Task: estimate the HSE06+D3(BJ) result for triclinic PtTeSe2S2 (P1) (remark: doubtful).
Answer: calculated band gap 0.39 eV

Q: What does GW (G₀W₀@r²SCAN) give for an atomically thin sheet of monoclinic WMoS3Se (Cm) (1 layer)?
A: The calculated band gap is 2.57 eV.

Q: What does HSE06 give for the (100) tetragonal ordered Hg0.75Zn0.25Se surface (I-42m) (9.0 Å film)?
A: The calculated band gap is 1.55 eV.

Task: estimate the revPBE0 result for monoclinic Ba4AlInSn2As2 (Pm).
Answer: calculated band gap 1.06 eV

Task: estimate the PBEsol result for C15 NbCr2 (Fd-3m).
Answer: calculated band gap 0.00 eV

Task: estimate the HISS+SOC result for orthorhombic HfSnGe2O8 (Cmmm).
Answer: calculated band gap 4.84 eV

Q: What does HISS give for an atomically thin sheet of rhombohedral GeAs2Te4 (R-3m) (2 layers)?
A: The calculated band gap is 0.79 eV.

Task: estimate the LDA result for the (100) tetragonal ordered In0.6Ga0.4Sb surface (I-4m2) (4.5 Å film).
Answer: calculated band gap 0.70 eV